Relaxed structures from a DFT study of N on O's site near the interface of amorphous Al2O3 on amorphous InGaZnO4

They can include metastable forms and reference structures, such as a clean host or a free molecule. Learned potentials proposed many of the starting structures, and made any amorphous part.

A periodic cell (Al52Ga20In20NO157Zn20, charge +5), relaxed in HSE06:
270
Lattice="11 0 0 0 11 0 0 0 25.6374" pbc="T T T"
Ga 8.704 3.551 0.173
O 0.295 10.011 0.209
O 7.774 10.065 0.35
O 5.798 7.797 0.537
Al 6.069 9.751 0.477
In 2.351 3.919 0.602
Zn 3.502 0.481 0.667
In 9.451 8.999 0.911
O 5.926 3.242 1.031
O 3.829 5.405 1
In 10.96 6.162 1.045
In 3.499 7.515 0.965
O 9.074 5.09 1.079
O 1.412 7.747 1.058
Ga 5.603 5.099 1.257
Zn 8.162 0.657 1.435
O 9.143 2.348 1.497
O 3.35 9.702 1.519
O 3.229 2.259 1.608
O 5.56 10.98 1.729
O 0.532 0.957 1.788
Zn 0.005 2.834 1.805
Zn 1.481 9.689 1.819
O 0.9 4.471 2.155
Ga 5.676 1.813 2.264
O 9.743 7.422 2.416
O 9.09 10.344 2.64
O 6.381 5.511 2.863
Zn 8.507 5.71 2.934
O 4.405 7.588 2.938
O 7.284 1.438 3.133
Ga 10.609 0.216 3.224
Ga 2.911 1.935 3.419
In 4.328 9.745 3.418
O 0.57 9.619 3.531
Zn 8.699 2.674 3.569
O 1.22 6.647 3.629
O 4.755 2.402 3.766
Ga 1.395 4.798 3.946
Ga 10.855 7.856 3.877
O 2.949 0.219 3.992
Zn 5.122 4.516 4.127
O 6.238 9.329 4.083
O 1.634 2.894 4.246
O 9.245 4.354 4.176
Zn 3.042 6.983 4.217
In 6.115 7.28 4.284
O 10.057 1.435 4.437
In 7.712 10.718 4.395
O 3.296 5.015 4.499
O 7.994 6.799 4.946
O 3.201 8.71 5.077
Zn 1.779 10.007 5.059
O 6.418 3.822 5.345
Ga 5.614 2.182 5.54
Zn 0.076 2.754 5.617
O 10.701 7.953 5.656
O 0.843 4.785 5.787
O 6.645 0.756 5.884
In 8.293 4.904 5.934
O 8.974 10.067 5.857
O 5.139 6.679 6.07
In 2.738 3.927 6.342
O 4.041 2.185 6.484
Zn 0.352 6.424 6.678
In 8.808 8.123 6.684
O 1.027 10.596 6.742
In 4.007 8.179 6.95
In 9.974 0.361 7.134
Zn 2.707 0.812 7.129
O 1.432 2.45 7.137
O 9.693 2.478 7.098
O 9.466 6.149 7.324
O 4.249 10.281 7.31
Zn 5.648 5.385 7.518
O 1.879 7.522 7.543
O 7.034 8.688 7.748
In 6.43 10.739 7.728
O 7.4 4.432 7.758
O 4.001 4.386 7.898
Ga 0.955 9.108 7.875
O 10.218 8.828 8.415
O 8.362 0.337 8.48
O 6.02 1.833 8.547
In 8.018 2.546 8.526
Ga 4.358 2.651 8.532
In 0.217 2.997 8.776
Zn 8.568 5.496 8.994
O 4.245 8.215 9.046
O 3.307 1.099 9.065
O 10.899 0.919 9.236
Ga 3.906 10.114 9.199
O 2.013 9.652 9.336
O 5.918 6.029 9.378
O 9.444 3.799 9.624
Zn 2.29 7.452 9.563
In 6.336 8.089 9.65
O 5.68 10.344 9.844
Zn 1.608 0.435 10.002
O 1.632 3.839 10.001
Ga 10.011 7.906 10.053
O 8.333 7.057 10.184
O 4.484 3.364 10.354
O 0.482 6.872 10.351
In 9.323 0.211 10.46
Zn 6.008 1.287 10.525
Ga 4.715 5.219 10.485
O 7.902 1.765 10.638
O 3.202 6.331 10.821
Ga 2.831 2.951 11.172
O 9.733 9.338 11.229
O 2.073 1.347 11.599
In 1.181 5.272 11.592
In 9.113 3.059 11.7
O 3.397 9.317 11.839
Zn 7.517 6.36 11.977
Ga 4.202 7.474 12.017
O 5.894 8.419 11.991
O 5.399 5.887 12.124
O 5.205 1.193 12.257
O 10.962 3.577 12.307
O 10.043 0.986 12.362
Zn 5.009 10.298 12.357
O 8.097 4.644 12.493
O 2.795 4.134 12.551
Ga 0.814 1.228 12.904
Ga 9.786 8.932 13.031
O 8.287 7.787 13.252
Ga 2.262 9.116 13.292
O 0.522 8.268 13.362
Zn 4.296 4.818 13.483
O 3.206 7.362 13.54
O 0.551 5.563 13.599
Ga 5.94 1.998 13.691
O 7.81 2.19 13.767
Ga 6.657 8.443 13.787
O 1.433 10.735 13.838
O 5.846 3.791 14.064
Al 0 3.96 14.091
Al 7.691 4.075 14.11
O 6.23 10.187 14.108
O 0.557 2.239 14.411
O 9.525 10.035 14.495
Al 0.636 6.959 14.56
In 9.334 1.15 14.781
O 9.372 3.842 14.89
O 7.398 5.569 15.13
O 2.982 9.23 15.152
Al 3.531 7.501 15.341
O 5.716 7.62 15.276
O 5.317 1.466 15.404
O 4.058 5.692 15.384
O 10.177 7.26 15.484
Al 1.77 10.425 15.575
O 1.888 6.745 15.744
Al 6.186 10.959 15.687
O 2.99 3.362 15.816
Al 5.752 5.732 15.876
Al 9.797 8.988 15.898
O 0.623 4.218 15.964
Al 8.662 6.501 15.986
Al 1.319 2.473 16.102
Al 2.359 5.023 16.09
O 7.839 0.359 16.229
O 2.122 0.925 16.34
O 8.197 8.26 16.335
Al 4.559 2.781 16.403
O 0.362 9.65 16.456
O 10.455 1.916 16.659
Al 9.803 3.662 16.696
O 5.684 4.141 16.843
Al 6.516 8.254 16.889
O 5.52 9.798 16.854
O 8.961 5.246 17.225
O 8.087 2.927 17.251
O 3.875 7.674 17.288
O 6.623 6.428 17.447
Al 7.271 4.44 17.593
Al 7.94 1.267 17.732
Al 4.138 9.309 17.82
O 4.196 1.929 17.917
O 2.318 5.246 17.877
O 2.669 10.134 17.881
Al 2.545 1.019 18.143
O 1.521 2.592 18.07
Al 0.904 9.56 18.177
Al 2.693 6.881 18.355
O 6.491 0.749 18.643
Al 10.84 1.834 18.604
O 10.371 3.655 18.56
O 1.273 7.867 18.691
O 6.825 8.616 18.667
O 10.202 9.129 18.849
O 0.797 0.245 18.852
O 9.24 0.894 18.872
Al 1.23 4.23 18.862
Al 7.277 6.939 19.1
O 7.458 4.677 19.365
Al 9.421 4.997 19.397
O 8.998 6.783 19.356
Al 4.98 1.582 19.455
Al 10.655 7.487 19.523
Al 6.402 10.154 19.574
O 0.243 5.647 19.697
O 4.641 9.366 19.658
Al 9.402 10.377 19.769
O 3.297 0.892 19.939
O 3.621 6.743 19.879
O 0.536 2.032 20.432
O 2.33 4.096 20.361
O 6.133 6.559 20.406
O 7.875 10.039 20.56
Al 0.938 0.285 20.701
O 5.642 2.965 20.653
Al 6.27 4.795 20.743
O 5.614 0.382 20.81
Al 4.898 7.833 20.782
O 1.975 9.75 20.828
Al 3.676 10.415 20.896
Al 3.044 5.565 21.038
O 9.492 4.709 21.153
O 10.342 10.631 21.186
O 10.852 7.641 21.313
Al 1.543 2.948 21.487
Al 6.669 1.591 21.607
Al 0.099 5.64 21.625
Al 1.671 8.191 21.763
O 4.55 4.986 21.91
O 1.808 6.373 21.924
O 3.577 8.226 21.994
O 5.996 8.738 21.996
O 8.216 2.29 22.15
Al 7.551 9.512 22.235
O 1.1 0.539 22.518
O 2.94 2.443 22.528
Al 4.5 3.229 22.463
O 0.678 4.024 22.497
Al 8.638 4.032 22.471
O 7.002 4.803 22.451
O 3.862 10.78 22.723
Al 10.633 10.422 22.903
O 7.196 0.125 23.032
O 5.621 1.964 22.973
O 9.081 9.081 23.002
O 10.337 5.976 23.243
Al 10.182 7.708 23.24
Al 2.568 0.866 23.325
O 0.695 8.887 23.28
Al 5.678 5.38 23.535
Al 5.391 0.24 23.618
Al 4.296 8.627 23.561
Al 8.448 1.338 23.681
O 9.378 3.755 24.078
Al 0.093 4.375 24.098
O 5.237 7.057 24.061
O 9.984 0.602 24.161
O 4.896 3.943 24.168
O 5.362 9.705 24.516
O 2.91 8.354 24.681
O 7.539 2.226 24.945
Al 5.781 2.602 24.95
O 2.115 0.663 24.96
N 6.323 7.212 25.045
Al 1.126 8.538 25.049
O 4.875 1.137 25.075
O 10.357 7.723 25.127
O 1.162 5.27 25.177
O 6.505 5.834 25.302
O 0.517 2.771 25.39
Al 0.443 0.896 25.514

A periodic cell (Al52Ga20In20NO157Zn20, charge +5), relaxed in HSE06:
270
Lattice="11 0 0 0 11 0 0 0 25.6374" pbc="T T T"
Ga 8.495 3.925 0.129
O 0.391 10.069 0.192
O 7.757 10.385 0.337
Al 6.018 10.533 0.328
O 6.178 7.718 0.417
In 2.402 4.038 0.607
Zn 3.426 0.609 0.75
O 3.989 5.472 0.905
In 3.613 7.581 0.889
In 9.427 9.161 0.88
O 1.521 7.785 1.01
In 0.03 6.287 1.084
O 5.763 3.09 1.171
O 9.214 5.29 1.174
Ga 5.705 4.964 1.293
Zn 8.316 0.915 1.423
O 8.994 2.696 1.482
O 3.378 9.776 1.465
O 3.111 2.337 1.623
Zn 10.896 3.033 1.596
O 0.365 1.122 1.682
Zn 1.516 9.658 1.817
O 5.493 0.126 1.918
O 0.962 4.527 2.154
O 9.783 7.626 2.418
Ga 5.754 1.855 2.508
O 9.116 10.477 2.597
O 4.466 7.654 2.849
O 6.413 5.515 2.881
Zn 8.613 5.845 3
Ga 10.653 0.325 3.19
O 7.393 1.521 3.235
Ga 2.913 2.023 3.447
In 4.367 9.803 3.379
O 0.61 9.73 3.516
Zn 8.794 2.792 3.587
O 1.2 6.727 3.59
O 2.961 0.281 3.935
O 4.732 2.495 3.877
Ga 10.866 7.979 3.892
Ga 1.391 4.871 3.953
Zn 3.05 7.058 4.114
O 6.257 9.378 4.121
O 9.343 4.446 4.239
Zn 5.131 4.611 4.199
O 1.695 2.985 4.338
In 6.157 7.332 4.257
O 10.119 1.503 4.446
In 7.744 10.765 4.393
O 3.299 5.122 4.486
O 8.045 6.84 4.894
O 3.233 8.756 5.018
Zn 1.835 10.092 5.048
O 6.429 3.887 5.398
Ga 5.631 2.248 5.634
Zn 0.081 2.842 5.632
O 10.735 8.034 5.673
O 0.861 4.866 5.798
O 9.004 10.115 5.844
O 6.646 0.794 5.891
In 8.318 4.96 5.956
O 5.19 6.717 6.042
In 2.739 3.981 6.339
O 4.038 2.229 6.535
Zn 0.364 6.488 6.683
In 8.837 8.185 6.703
O 1.052 10.642 6.731
In 4.023 8.207 6.908
In 9.998 0.426 7.109
O 9.694 2.533 7.1
Zn 2.69 0.864 7.154
O 1.431 2.51 7.157
O 9.476 6.212 7.332
O 4.248 10.306 7.286
Zn 5.669 5.418 7.512
O 1.902 7.568 7.524
O 7.054 8.716 7.745
In 6.439 10.764 7.718
O 7.426 4.471 7.774
O 4.012 4.439 7.896
Ga 0.971 9.149 7.861
O 10.241 8.857 8.42
O 8.379 0.363 8.454
O 6.025 1.872 8.535
In 8.025 2.574 8.531
Ga 4.355 2.689 8.536
In 0.222 3.028 8.795
Zn 8.587 5.523 9.006
O 4.257 8.232 9.011
O 3.316 1.119 9.073
O 10.913 0.941 9.223
Ga 3.913 10.13 9.171
O 2.024 9.674 9.33
O 5.934 6.055 9.375
Zn 2.307 7.464 9.542
O 9.453 3.821 9.64
In 6.342 8.113 9.647
O 5.688 10.361 9.816
Zn 1.618 0.451 10.007
O 1.64 3.86 10.016
Ga 10.031 7.917 10.049
O 8.348 7.079 10.185
O 0.498 6.876 10.341
In 9.33 0.21 10.429
O 4.483 3.385 10.354
Zn 6.011 1.292 10.511
Ga 4.723 5.239 10.468
O 7.905 1.767 10.62
O 3.212 6.344 10.803
Ga 2.835 2.965 11.181
O 9.745 9.346 11.221
O 2.079 1.359 11.605
In 1.174 5.277 11.604
In 9.117 3.042 11.704
O 3.39 9.312 11.835
Zn 7.528 6.353 11.966
Ga 4.203 7.478 12.005
O 5.89 8.428 11.966
O 5.408 5.892 12.115
O 5.196 1.192 12.236
O 10.036 0.973 12.335
O 10.974 3.541 12.318
Zn 4.993 10.3 12.36
O 8.11 4.639 12.487
O 2.785 4.146 12.561
Ga 0.8 1.23 12.89
Ga 9.777 8.931 13.02
O 8.28 7.784 13.235
Ga 2.245 9.095 13.277
O 0.506 8.248 13.358
Zn 4.302 4.825 13.462
O 3.197 7.341 13.519
O 0.5 5.546 13.598
Ga 5.935 1.986 13.673
O 7.803 2.175 13.737
Ga 6.647 8.427 13.771
O 1.418 10.722 13.81
O 5.842 3.781 14.046
Al 10.978 3.935 14.102
Al 7.684 4.062 14.095
O 6.213 10.17 14.09
O 0.509 2.196 14.424
O 9.514 10.022 14.489
Al 0.609 6.942 14.56
In 9.323 1.137 14.768
O 9.347 3.799 14.9
O 7.395 5.555 15.109
O 2.959 9.206 15.135
O 5.699 7.591 15.246
Al 3.52 7.476 15.319
O 5.305 1.443 15.376
O 4.044 5.664 15.366
O 10.16 7.241 15.496
Al 1.747 10.408 15.546
O 1.876 6.716 15.724
Al 6.171 10.934 15.674
O 2.966 3.327 15.801
Al 5.742 5.698 15.847
Al 9.775 8.971 15.895
O 0.603 4.186 15.96
Al 8.642 6.482 15.995
Al 1.292 2.44 16.108
Al 2.347 4.992 16.067
O 7.827 0.346 16.204
O 2.101 0.894 16.332
O 8.173 8.243 16.321
Al 4.542 2.752 16.375
O 0.351 9.63 16.435
O 10.419 1.883 16.675
Al 9.765 3.622 16.709
O 5.669 4.106 16.813
O 5.506 9.76 16.828
Al 6.493 8.208 16.877
O 8.94 5.215 17.224
O 8.055 2.896 17.295
O 3.859 7.645 17.261
O 6.598 6.387 17.416
Al 7.237 4.418 17.596
Al 7.927 1.22 17.727
Al 4.128 9.275 17.799
O 4.197 1.889 17.881
O 2.292 5.216 17.852
O 2.67 10.112 17.885
Al 2.543 0.997 18.134
O 1.49 2.555 18.063
Al 0.897 9.539 18.152
Al 2.67 6.852 18.318
O 6.479 0.639 18.601
Al 10.812 1.789 18.612
O 10.34 3.62 18.569
O 1.266 7.851 18.672
O 6.779 8.539 18.654
O 0.789 0.209 18.847
Al 1.173 4.211 18.817
O 10.189 9.102 18.814
O 9.209 0.834 18.884
Al 7.239 6.85 19.113
O 8.976 6.788 19.343
Al 5.025 1.544 19.401
O 7.419 4.761 19.351
Al 9.399 5.004 19.383
Al 10.64 7.467 19.5
Al 6.388 10.082 19.551
O 0.204 5.643 19.654
O 4.629 9.306 19.661
O 3.604 6.685 19.834
Al 9.36 10.303 19.764
O 3.327 0.882 19.912
O 2.215 4.037 20.312
O 0.469 1.957 20.446
O 5.851 2.86 20.444
O 6.111 6.541 20.468
O 7.841 9.895 20.56
Al 0.89 0.219 20.695
O 5.625 0.309 20.811
Al 6.191 4.729 20.753
Al 4.84 7.763 20.771
O 1.982 9.728 20.821
Al 3.678 10.403 20.839
Al 3.016 5.467 20.953
O 9.473 4.715 21.147
O 10.302 10.559 21.18
O 10.862 7.63 21.29
Al 6.65 1.624 21.547
Al 1.456 2.923 21.468
Al 0.082 5.636 21.62
O 4.495 4.749 21.694
Al 1.665 8.136 21.729
O 1.808 6.31 21.863
O 3.548 8.148 21.979
O 5.902 8.722 22.137
O 8.219 2.242 22.169
Al 7.521 9.47 22.254
O 6.993 4.695 22.449
O 1.052 0.46 22.522
O 2.846 2.389 22.515
O 0.619 4.003 22.495
Al 8.66 3.971 22.454
Al 4.363 3.227 22.594
O 3.845 10.698 22.729
O 5.511 1.925 22.887
Al 10.59 10.385 22.902
O 7.196 0.098 23.018
O 9.062 9.059 23.026
Al 2.524 0.806 23.276
O 10.377 6.001 23.259
Al 10.192 7.709 23.285
O 0.71 8.858 23.269
Al 5.421 0.204 23.493
Al 4.343 8.72 23.451
Al 8.424 1.313 23.718
Al 6.032 5.15 23.853
O 9.344 3.839 24.097
Al 0.1 4.369 24.127
O 9.983 0.589 24.162
O 4.827 3.873 24.214
O 5.545 6.876 24.222
O 5.417 9.669 24.54
O 3.007 8.356 24.626
O 2.178 0.75 24.941
O 7.532 2.211 24.941
N 6.556 7.364 24.986
Al 1.186 8.579 25.023
Al 5.83 2.605 25.081
O 5.152 0.968 25.153
O 1.181 5.327 25.176
O 10.36 7.82 25.158
O 0.541 2.833 25.288
O 6.866 4.894 25.399
Al 0.463 0.962 25.463

A periodic cell (Al52Ga20In20NO157Zn20, charge +4, net moment 1 μB), relaxed in HSE06:
270
Lattice="11 0 0 0 11 0 0 0 25.6374" pbc="T T T"
Ga 8.492 3.9 0.144
O 0.397 10.061 0.199
Al 6.016 10.167 0.341
O 7.773 10.325 0.267
In 2.423 4.007 0.608
O 5.898 8.122 0.576
Zn 3.477 0.566 0.677
In 9.422 9.134 0.85
In 3.655 7.557 0.914
O 3.992 5.437 0.972
O 1.54 7.781 1.041
O 5.773 3.057 1.148
In 0.067 6.278 1.094
O 9.297 5.208 1.216
Ga 5.723 4.938 1.295
Zn 8.24 0.872 1.364
O 8.973 2.641 1.484
O 3.376 9.768 1.472
O 3.128 2.285 1.606
Zn 10.867 3.045 1.581
O 0.365 1.127 1.692
Zn 1.518 9.66 1.821
O 5.563 10.998 1.896
O 0.992 4.496 2.155
Ga 5.723 1.767 2.434
O 9.765 7.603 2.413
O 9.084 10.462 2.574
O 6.424 5.486 2.896
O 4.432 7.625 2.923
Zn 8.62 5.816 2.993
Ga 10.615 0.315 3.165
O 7.354 1.493 3.225
Ga 2.901 1.984 3.421
In 4.361 9.776 3.386
O 0.581 9.722 3.509
Zn 8.764 2.756 3.56
O 1.172 6.699 3.6
O 4.736 2.444 3.837
Ga 1.398 4.841 3.946
Ga 10.848 7.968 3.882
O 2.961 0.255 3.954
Zn 3.013 7.041 4.147
O 9.318 4.401 4.245
Zn 5.115 4.564 4.152
O 6.223 9.351 4.204
O 1.703 2.953 4.339
In 6.137 7.296 4.26
In 7.719 10.741 4.366
O 10.097 1.472 4.455
O 3.293 5.096 4.494
O 8.031 6.821 4.908
O 3.186 8.742 5.048
Zn 1.8 10.081 5.038
O 6.382 3.883 5.415
Ga 5.619 2.219 5.591
Zn 0.064 2.835 5.609
O 10.724 8.02 5.667
O 0.852 4.84 5.791
O 8.979 10.091 5.829
O 6.662 0.795 5.893
In 8.293 4.934 5.95
O 5.178 6.708 6.063
In 2.737 3.947 6.323
O 4.039 2.201 6.525
Zn 0.353 6.468 6.667
In 8.819 8.161 6.683
O 1.029 10.632 6.73
In 4.011 8.199 6.909
In 9.978 0.421 7.063
Zn 2.684 0.845 7.139
O 1.423 2.489 7.147
O 9.687 2.527 7.094
O 9.466 6.191 7.326
O 4.25 10.297 7.29
Zn 5.652 5.39 7.496
O 1.881 7.551 7.531
O 7.052 8.708 7.75
In 6.435 10.752 7.705
O 7.415 4.453 7.778
O 3.995 4.413 7.894
Ga 0.952 9.136 7.855
O 8.379 0.356 8.44
O 10.224 8.841 8.417
O 6.02 1.853 8.546
In 8.019 2.559 8.523
Ga 4.352 2.669 8.526
In 0.216 3.017 8.778
Zn 8.581 5.509 8.998
O 4.244 8.225 9.015
O 3.308 1.107 9.067
O 10.91 0.937 9.218
Ga 3.906 10.122 9.171
O 2.013 9.667 9.322
O 5.918 6.043 9.363
Zn 2.294 7.459 9.539
O 9.449 3.809 9.635
In 6.332 8.099 9.636
O 5.683 10.347 9.82
Zn 1.611 0.447 9.998
O 1.628 3.853 10.011
Ga 10.017 7.907 10.043
O 8.337 7.065 10.183
O 4.475 3.378 10.349
O 0.485 6.871 10.344
In 9.334 0.202 10.414
Zn 6.011 1.279 10.508
Ga 4.712 5.231 10.459
O 7.907 1.752 10.617
O 3.202 6.339 10.802
Ga 2.828 2.963 11.174
O 9.736 9.34 11.216
O 2.078 1.355 11.6
In 1.167 5.274 11.596
In 9.117 3.033 11.697
O 3.389 9.312 11.83
Zn 7.522 6.352 11.965
Ga 4.199 7.474 12.001
O 5.888 8.422 11.973
O 5.402 5.886 12.106
O 5.199 1.186 12.234
O 10.043 0.97 12.324
O 10.97 3.546 12.315
Zn 4.999 10.293 12.348
O 8.109 4.635 12.474
O 2.781 4.144 12.557
Ga 0.803 1.227 12.889
Ga 9.779 8.937 13.017
O 8.281 7.79 13.232
Ga 2.25 9.102 13.278
O 0.51 8.257 13.352
Zn 4.3 4.822 13.462
O 3.201 7.344 13.518
O 0.494 5.556 13.59
Ga 5.941 1.982 13.668
O 7.809 2.176 13.729
Ga 6.65 8.434 13.774
O 1.428 10.729 13.817
O 5.844 3.778 14.036
Al 10.98 3.942 14.097
Al 7.685 4.067 14.086
O 6.223 10.179 14.091
O 0.516 2.203 14.417
O 9.519 10.032 14.484
Al 0.611 6.95 14.554
In 9.331 1.149 14.773
O 9.348 3.8 14.892
O 7.395 5.575 15.078
O 2.97 9.214 15.125
O 5.699 7.603 15.247
Al 3.53 7.487 15.32
O 5.314 1.45 15.375
O 4.053 5.674 15.366
O 10.162 7.255 15.488
Al 1.767 10.418 15.556
O 1.882 6.726 15.713
Al 6.18 10.942 15.678
O 2.978 3.343 15.797
Al 5.754 5.712 15.844
O 0.611 4.199 15.946
Al 9.782 8.984 15.893
Al 8.638 6.496 15.979
Al 1.3 2.455 16.105
Al 2.353 5.005 16.067
O 7.838 0.355 16.203
O 2.118 0.914 16.326
O 8.174 8.259 16.312
Al 4.555 2.766 16.373
O 0.357 9.646 16.431
O 10.432 1.9 16.67
Al 9.768 3.636 16.706
O 5.688 4.119 16.803
O 5.508 9.768 16.826
Al 6.498 8.223 16.882
O 8.936 5.224 17.195
O 8.063 2.901 17.289
O 3.863 7.66 17.261
O 6.612 6.4 17.405
Al 7.252 4.423 17.602
Al 7.934 1.227 17.729
O 2.291 5.235 17.849
Al 4.139 9.288 17.819
O 4.216 1.915 17.881
O 2.674 10.122 17.859
Al 2.559 1.016 18.133
O 1.499 2.578 18.053
Al 0.902 9.553 18.151
Al 2.673 6.87 18.321
O 6.485 0.644 18.588
Al 10.826 1.809 18.613
O 10.343 3.643 18.565
O 1.262 7.861 18.655
O 6.78 8.548 18.658
O 0.804 0.226 18.84
Al 1.177 4.229 18.824
O 10.196 9.119 18.811
O 9.226 0.852 18.876
Al 7.248 6.855 19.108
O 8.987 6.799 19.333
Al 5.044 1.564 19.409
O 7.445 4.764 19.352
Al 9.403 5.014 19.413
Al 10.649 7.484 19.509
Al 6.398 10.098 19.566
O 0.207 5.655 19.67
O 4.634 9.335 19.663
O 3.595 6.722 19.838
Al 9.376 10.325 19.764
O 3.332 0.902 19.892
O 2.216 4.062 20.311
O 0.488 1.984 20.429
O 6.097 6.522 20.422
O 5.882 2.873 20.453
O 7.862 9.925 20.554
Al 0.913 0.24 20.69
O 5.638 0.339 20.802
Al 6.199 4.739 20.778
Al 4.871 7.783 20.767
O 2.001 9.739 20.822
Al 3.69 10.447 20.865
Al 3.025 5.49 20.953
O 9.461 4.746 21.171
O 10.326 10.575 21.171
O 10.882 7.65 21.295
Al 1.459 2.951 21.474
Al 6.651 1.637 21.587
Al 0.091 5.66 21.634
O 4.495 4.766 21.679
Al 1.705 8.162 21.757
O 1.825 6.331 21.876
O 3.597 8.161 22.009
O 5.984 8.644 22.066
O 8.22 2.279 22.191
Al 7.535 9.479 22.251
O 1.05 0.519 22.504
O 0.603 4.023 22.492
Al 8.643 4.011 22.488
O 6.983 4.762 22.501
O 2.839 2.483 22.559
O 3.821 10.864 22.647
Al 4.371 3.297 22.653
O 5.523 1.984 22.936
Al 10.611 10.41 22.898
O 7.176 0.126 22.979
O 9.087 9.088 23.023
Al 2.518 0.872 23.269
O 10.393 6.027 23.267
Al 10.216 7.735 23.287
O 0.735 8.888 23.277
Al 5.367 0.219 23.499
Al 4.466 8.436 23.531
Al 8.417 1.305 23.718
Al 6.066 5.263 23.953
O 9.348 3.877 24.117
Al 0.104 4.379 24.136
O 9.986 0.597 24.16
O 4.863 3.939 24.256
O 5.504 6.966 24.306
O 5.37 9.686 24.394
O 3.014 8.272 24.637
O 2.162 0.751 24.93
O 7.542 2.213 24.941
Al 5.82 2.557 25.046
Al 1.221 8.566 25.034
O 5.135 0.93 25.167
O 1.208 5.313 25.181
N 6.518 7.583 25.195
O 10.399 7.807 25.157
O 0.535 2.831 25.291
Al 0.462 0.958 25.476
O 6.916 4.94 25.463
